Calculated properties

At the ωB97X-D3(BJ) level, the transition state of the gas-phase protolysis Al(CH3CH(CH3)O)(CH3)2 + CH3CH2OH → Al(CH3CH2O)(CH3)2 + CH3CH(CH3)OH (singlet path) shows a r(H–O) for the bond being formed of 1.23 Å and a Mayer bond order of the incipient H···O bond of 0.45.

According to r2SCAN, the H-O pair, with H interstitial and O substituting off-center for Ni, in NiAl (nickel monoaluminide) (Pm-3m) (CsCl type structure, 108-site supercell) has a H–O distance in the lowest-energy configuration found of 2.43 Å.

According to ωB97X-D3(BJ), the transition state of the gas-phase silylation Sc(acac)3 + SiH4 → Sc(SiH3)(acac)2 + Hacac (singlet path; Hacac: acetylacetone (enol), acac: acetylacetonate) has a r(H–O) for the bond being formed of 1.01 Å and a Mayer bond order of the incipient H···O bond of 0.77.

At the ωB97X-D3(BJ) level, the reactant complex of the gas-phase silylation Cu(dmap)2 + SiH2Cl2 → Cu(SiHCl2)(dmap) + Hdmap (doublet; Hdmap: 1-dimethylamino-2-propanol, dmap: 1-dimethylamino-2-propoxide) shows a d(H–O) for the bond formed by the reaction of 2.34 Å and a bond order (Mayer) of the H–O bond formed on going from reactants to products of 0.00.